Calculated properties

crystal & space group & functional & remark & highest Γ-point phonon frequency [cm^-1] \\
\hline
BiIn2SbTe6 & Cm & r2SCAN+D3(BJ) & without LO-TO splitting & 169 \\